crystal; symmetry; system; functional; remark; alloy mixing energy E_mix [meV atom⁻¹]; regular-solution coefficient of the mixing energy [eV per shared site]; D_calc [g/cc]; V/V_Vegard − 1 [%]
LaBiSn2O7; No. 227; statistically disordered mixed crystal; DFT (r2SCAN); The cell didn't keep the structure that is given, since the atoms of one kind of site moved 0.26 Å together, so its values are those of a distorted form; -11.9; -0.262; 7.53; 1.0